{"compound": "AgO", "space_group": "P21/c", "method": "r2SCAN", "lattice thermal conductivity κ_a at 300 K from r2SCAN BTE calculations [W/(m K)]": 6.75, "r2SCAN lattice thermal conductivity κ_L in the b direction at 300 K from the phonon Boltzmann equation [W/(m K)]": 5.31, "lattice thermal conductivity κ_L in the c direction at 300 K from the phonon BTE with the r2SCAN functional [W/(m K)]": 8.26, "r2SCAN BTE mean free path Λ_50 at 50% thermal conductivity accumulation at 300 K [nm]": 12.0, "average lattice thermal conductivity κ_L at 300 K without isotope scattering (Boltzmann transport equation, r2SCAN) [W/(m K)]": 6.72, "four-phonon scattering fraction for heat-carrying modes at 300 K from the Boltzmann transport equation with r2SCAN [%]": 13.6}